formula  symmetry  functional  net magnetization [μ_B/atom]
In2Ru2O7  Fd-3m  r2SCAN  0.0